Compound & Space group & Method & Formation energy per atom [eV atom⁻¹] \\
\hline
CsK2Bi & Fm-3m, No. 225 & GGA-PBEsol & -0.39 \\